Within r²SCAN, the (0 1 0) Mn$_{3}$Ge$_{5}$Br$_{16}$ surface (Cm, No. 8) is found to have a surface energy of 0.15 J/m².
Within r²SCAN+rVV10, the (1 0 7) SrY$_{2}$O$_{2}$ surface (I4/mmm, No. 139) is found to have a surface energy of 0.82 J/m².